With PBE, we obtain for PbSiGe2 (P-4m2, tetragonal) (on the lattice of SnSiGe2) (remark: doubtful) a D(E) averaged from about 0.2 eV below to about 0.2 eV above EF of 0.084 states/eV per atom. With r2SCAN, we obtain for Hf2S2SeTe (P3m1, trigonal) a D(E) averaged from about 0.2 eV below to about 0.2 eV above EF of 0.276 states/eV per atom. Calculations on CuAl (P-6m2, hexagonal) with BLYP yield a D(E) averaged from about 0.2 eV below to about 0.2 eV above EF of 0.274 states/eV per atom and a ⟨vF⟩ of 8.648 10⁵ m/s. With LDA, we obtain for MoNb3O6 (R3, rhombohedral) (+1% biaxial strain in the (0001) plane) a D(E) averaged from about 0.2 eV below to about 0.2 eV above EF of 0.690 states/eV per atom. Calculations on RuCoPtRh (P4mm) with PBEsol yield a D(E) averaged from about 0.2 eV below to about 0.2 eV above EF of 1.201 states/eV per atom, a ⟨vF⟩ of 3.572 10⁵ m/s, a spin polarization near the Fermi level of -23.84 % and a maximum local spin moment of 1.350 Bohr magnetons. Calculations on PtSeTe (P3m1, trigonal) (-3.6% biaxial strain in the (10-10) plane) with LDA yield a D(E) averaged from about 0.2 eV below to about 0.2 eV above EF of 0.349 states/eV per atom. Calculations on Ti4C3N (R-3m, rhombohedral) (-2.25% biaxial strain in the (0001) plane) with PBEsol yield a D(E) averaged from about 0.2 eV below to about 0.2 eV above EF of 0.229 states/eV per atom. With rSCAN, we obtain for C40 VSi2 (P6422) a D(E) averaged from about 0.2 eV below to about 0.2 eV above EF of 0.542 states/eV per atom. With PBEsol, we obtain for PtMn4Fe5 (P4/mmm, tetragonal) a D(E) averaged from about 0.2 eV below to about 0.2 eV above EF of 1.242 states/eV per atom, a spin polarization near the Fermi level of 23.13 % and a maximum local spin moment of 2.080 Bohr magnetons. With SCAN, we obtain for NiPtSi4 (R-3m, rhombohedral) a D(E) averaged from about 0.2 eV below to about 0.2 eV above EF of 0.306 states/eV per atom. With PBEsol, we obtain for GaAsS2Se2 (Pm, monoclinic) (on the lattice of GaVS2Se2) a D(E) averaged from about 0.2 eV below to about 0.2 eV above EF of 0.485 states/eV per atom. With revPBE, we obtain for Co4AgCu3 (I4/mmm) a D(E) averaged from about 0.2 eV below to about 0.2 eV above EF of 0.946 states/eV per atom, a spin polarization near the Fermi level of -69.06 % and a maximum local spin moment of 1.776 Bohr magnetons. Calculations on CoTi (Pm-3m) with WC yield a D(E) averaged from about 0.2 eV below to about 0.2 eV above EF of 1.089 states/eV per atom, a ⟨vF⟩ of 3.198 10⁵ m/s, a spin polarization near the Fermi level of 13.38 % and a maximum local spin moment of 0.688 Bohr magnetons. Calculations on MoTaS2Se2 (P-6m2, hexagonal) with LDA yield a D(E) averaged from about 0.2 eV below to about 0.2 eV above EF of 0.457 states/eV per atom. With PBE, we obtain for VGe2Sb (R3m, rhombohedral) a D(E) averaged from about 0.2 eV below to about 0.2 eV above EF of 0.842 states/eV per atom and a ⟨vF⟩ of 2.386 10⁵ m/s. With r2SCAN, we obtain for EuB6 (Pm-3m, cubic) (remark: doubtful) a D(E) averaged from about 0.2 eV below to about 0.2 eV above EF of 0.280 states/eV per atom and a spin polarization near the Fermi level of 84.07 %. With WC, we obtain for L11 PtCu (R-3m) a D(E) averaged from about 0.2 eV below to about 0.2 eV above EF of 0.444 states/eV per atom and a ⟨vF⟩ of 7.144 10⁵ m/s. With LDA, we obtain for NiFe2 (P-3m1, trigonal) a D(E) averaged from about 0.2 eV below to about 0.2 eV above EF of 1.039 states/eV per atom, a ⟨vF⟩ of 2.864 10⁵ m/s, a spin polarization near the Fermi level of -50.67 % and a maximum local spin moment of 2.466 Bohr magnetons. Calculations on SnIn6 (C2/m, monoclinic) (-1.5% biaxial strain in the (001) plane) with PBEsol (remark: doubtful: the k-mesh, or the interpolation on it, may be too coarse) yield a D(E) averaged from about 0.2 eV below to about 0.2 eV above EF of 0.446 states/eV per atom. With PBEsol, we obtain for CaPd5 (P6/mmm) (-0.8% biaxial strain in the (0001) plane) a D(E) averaged from about 0.2 eV below to about 0.2 eV above EF of 0.843 states/eV per atom, a strain energy per atom of 1.620 meV atom⁻¹ and an average in-plane stress (tensile positive) of -1.902 GPa. With PBE, we obtain for Cu2RhPt (R3m, rhombohedral) (on the lattice of PtNiCu2) a D(E) averaged from about 0.2 eV below to about 0.2 eV above EF of 0.992 states/eV per atom and a ⟨vF⟩ of 3.582 10⁵ m/s. Calculations on Pd (Fm-3m) with PBEsol yield a D(E) averaged from about 0.2 eV below to about 0.2 eV above EF of 2.141 states/eV per atom, a ⟨vF⟩ of 2.955 10⁵ m/s, a G_VRH of 53.01 GPa, an aggregate Young's modulus Y (VRH) of 146.5 GPa, a c11 of 246.6 GPa and a c12 of 186.7 GPa. In the lab, it shows a shear modulus of 46.1 GPa (fcc), a Young's modulus of 123 GPa (polycrystal, conventional grain size), a C11 of 221 GPa (fcc, single crystal) and a C12 of 176.04 GPa (single crystal, 300 K). Calculations on Ca2CuO2Cl2 (I4/mmm) with PBE yield a D(E) averaged from about 0.2 eV below to about 0.2 eV above EF of 0.118 states/eV per atom. With PBEsol, we obtain for hcp Mg (-1.5% biaxial strain in the (10-10) plane) a D(E) averaged from about 0.2 eV below to about 0.2 eV above EF of 0.389 states/eV per atom, a strain energy per atom of 3.476 meV atom⁻¹ and an average in-plane stress (tensile positive) of -1.372 GPa. With r2SCAN, we obtain for TiHfSi4 (Amm2, orthorhombic) a D(E) averaged from about 0.2 eV below to about 0.2 eV above EF of 0.206 states/eV per atom. With revTPSS, we obtain for WNb2CN2 (P3m1, trigonal) a D(E) averaged from about 0.2 eV below to about 0.2 eV above EF of 0.176 states/eV per atom. Calculations on SnGe9 (Imm2, orthorhombic) (+2.25% uniaxial strain along [100]) with LDA yield a D(E) averaged from about 0.2 eV below to about 0.2 eV above EF of 0.032 states/eV per atom. With r2SCAN+rVV10, we obtain for VInTe4 (P-6m2, hexagonal) (remark: doubtful) a D(E) averaged from about 0.2 eV below to about 0.2 eV above EF of 0.836 states/eV per atom. Calculations on NbWS4 (P-6m2, hexagonal) (+0.5% biaxial strain in the (0001) plane) with PBE+D3(BJ) yield a D(E) averaged from about 0.2 eV below to about 0.2 eV above EF of 0.427 states/eV per atom, a strain energy per atom of 0.621 meV atom⁻¹ and an average in-plane stress (tensile positive) of 1.339 GPa. Calculations on a sheet of Sn4Se3S3Te2 with PBE+D3(BJ) yield a D(E) averaged from about 0.2 eV below to about 0.2 eV above EF of 0.227 states/eV per atom. Calculations on Sn2In2Ag2Au3 (Imm2, orthorhombic) with TPSS yield a D(E) averaged from about 0.2 eV below to about 0.2 eV above EF of 0.352 states/eV per atom. With PBEsol, we obtain for NiMnAsBr (P3m1, trigonal) (at 12 GPa) a D(E) averaged from about 0.2 eV below to about 0.2 eV above EF of 0.544 states/eV per atom, a ⟨vF⟩ of 2.673 10⁵ m/s, a spin polarization near the Fermi level of 8.22 % and a maximum local spin moment of 2.857 Bohr magnetons.